r2SCAN+rVV10 and r2SCAN gives In1 Sb1 Se1 (space group Cm) a largest thickness-shear coupling k² of 1.5 %, a largest thin-film piezoelectric coefficient e_31,f of 0.10 C/m2 and a maximum harvesting FOM (e_31,f)²/(ε_0ε_r) of 0.1 GPa.

r²SCAN predicts that Ca1 Ge2 O7 Zr1 (space group C2) has an elastic constant C46 of 26.0 GPa.